DFT-HSE06 predicts that Ta3Hf (space group P4/mmm) has a polycrystalline shear wave velocity of 1.689 km/s and a θ_D from elastic constants of 212.9 K.

Stillinger-Weber (force field) predicts that ordered Hg0.25Zn0.25Cd0.5S (space group Amm2) has a polycrystalline shear wave velocity of 2.456 km/s and a θ_D from elastic constants of 284.3 K.

PET-OMAD-S+D3(BJ) (machine-learned potential) gives ordered Mg0.5Cd0.5Se0.25Te0.75 (space group Amm2) a polycrystalline shear wave velocity of 1.500 km/s and a θ_D from elastic constants of 160.8 K.

DFT-PBEsol predicts that PdCo3Fe4 (space group I4/mmm) has a polycrystalline shear wave velocity of 2.888 km/s and a θ_D from elastic constants of 426.7 K.

PET-OMat-S (machine-learned potential) gives BiMgSr2P (space group Cmc21) a polycrystalline shear wave velocity of 2.210 km/s and a θ_D from elastic constants of 230.8 K.

PET-OMAD-S (machine-learned potential) predicts that ordered BaMgAl0.75Ga0.25 (space group I4mm) has a polycrystalline shear wave velocity of 1.829 km/s and a θ_D from elastic constants of 193.7 K.

PET-MAD-S 1.6 (machine-learned potential) predicts that ordered Sn2HgSe0.5STe1.5 (space group Pm) has a polycrystalline shear wave velocity of 1.376 km/s and a θ_D from elastic constants of 147.1 K.

PET-OMat-S (machine-learned potential) gives ordered Li3AcAs1.5P0.5 (space group Cm) a polycrystalline shear wave velocity of 2.638 km/s and a θ_D from elastic constants of 318.5 K.

SevenNet-l3i5 (machine-learned potential) gives Li6VSbO8 (space group P2) a polycrystalline shear wave velocity of 3.473 km/s and a θ_D from elastic constants of 545.0 K.

MACE-MPA-0 (machine-learned potential) gives ordered Rb0.5K1.5SnI6 (space group P1) a polycrystalline shear wave velocity of 0.769 km/s and a θ_D from elastic constants of 72.52 K.

DFT-HSE06 gives W4TaZr (space group P63mc) a polycrystalline shear wave velocity of 2.571 km/s and a θ_D from elastic constants of 328.0 K.

SevenNet-0 (machine-learned potential) predicts that Hf4Cu4Sn2Si2AsP3 (space group Fmm2) has a polycrystalline shear wave velocity of 2.151 km/s and a θ_D from elastic constants of 283.3 K.